Simulation summary

As$_3$Ga$_2$In$_6$N$_5$ (P3m1); r²SCAN; unit-cell parameter a: 3.729 Å; unit cell dimension c: 24.72 Å